When diffusion of the interstitial B along the Σ3 (112)[1-10] symmetric tilt grain boundary in CsCl-type NiAl is calculated with RPBE (remark: not checked against measurements), the defect segregation energy with respect to bulk NiAl (negative = bound) is -1.60 eV.